transition-state theory on r²SCAN-D4//PBE0-D3(BJ) run on the gas-phase reaction RuHF2 → RuF + HF (remark: not checked against measurements; the saddle lies below the separated products; spin-orbit coupling is treated only roughly) finished: log10 of the first-order rate coefficient at the high-pressure limit, in s⁻¹, at 200 °C = -9.6, log10 of the first-order rate coefficient at the high-pressure limit, in s⁻¹, at 300 °C = -5.1, log10 of the first-order rate coefficient at the high-pressure limit, in s⁻¹, at 400 °C = -2.0
transition-state theory on ωB97M(2)//PBE0-D3(BJ) run on the gas-phase reaction SnH3(vinyl) → SnH2 + C2H4 (remark: not checked against measurements) finished: log10 of the first-order rate coefficient at the high-pressure limit, in s⁻¹, at 200 °C = -12.9, log10 of the first-order rate coefficient at the high-pressure limit, in s⁻¹, at 300 °C = -8.3, log10 of the first-order rate coefficient at the high-pressure limit, in s⁻¹, at 400 °C = -5.1
transition-state theory on CCSD(T)//PBE0-D3(BJ) run on gas-phase reaction InMe2(vinyl) → InHMe2 + C2H2 (remark: not checked against measurements) finished: log10 of the first-order rate coefficient at the high-pressure limit, in s⁻¹, at 200 °C = -11.1, log10 of the first-order rate coefficient at the high-pressure limit, in s⁻¹, at 300 °C = -6.9, log10 of the first-order rate coefficient at the high-pressure limit, in s⁻¹, at 400 °C = -3.8
transition-state theory on ωB97M-V//PBE0-D3(BJ) run on gas-phase reaction In(OiPr)3 → InH(OiPr)2 + Me2CO (remark: not checked against measurements) finished: log10 of the first-order rate coefficient at the high-pressure limit, in s⁻¹, at 200 °C = 0.6, log10 of the first-order rate coefficient at the high-pressure limit, in s⁻¹, at 300 °C = 3.0, log10 of the first-order rate coefficient at the high-pressure limit, in s⁻¹, at 400 °C = 4.8